Simulation summary

| compound | symmetry | theory | n | Δn | lab value |
|---|---|---|---|---|---|
| cubic Na<sub>3</sub>Al<sub>3</sub>(BO<sub>3</sub>)<sub>4</sub> | No. 220 | r2SCAN, of the electrons alone, at long wavelengths | 1.453 | 0.000 | - |
| trigonal Na<sub>2</sub>SO<sub>3</sub> | No. 147 | r2SCAN, of the electrons alone, at long wavelengths | 1.563 | 0.052 | refractive index = 1.5 (at 589 nm) |
| monoclinic KIr(SO<sub>4</sub>)<sub>2</sub> | No. 12 | r2SCAN, of the electrons alone, at long wavelengths | 1.721 | 0.169 | - |
| monoclinic PdPS | No. 14 | r2SCAN, of the electrons alone | 3.860 | 0.762 | - |
| tetragonal Li<sub>2</sub>CN<sub>2</sub> | No. 139 | r2SCAN, of the electrons alone, at long wavelengths | 1.742 | 0.444 | - |
| orthorhombic CsHgSbSe<sub>3</sub> | No. 36 | r2SCAN, of the electrons alone | 2.789 | 0.793 | - |
| orthorhombic LiGe<sub>2</sub>N<sub>3</sub> | No. 36 | r2SCAN, of the electrons alone | 2.195 | 0.062 | - |
| monoclinic Rb<sub>2</sub>Ca<sub>2</sub>Si<sub>3</sub>O<sub>9</sub> | No. 7 | r2SCAN, of the electrons alone, at long wavelengths | 1.579 | 0.010 | - |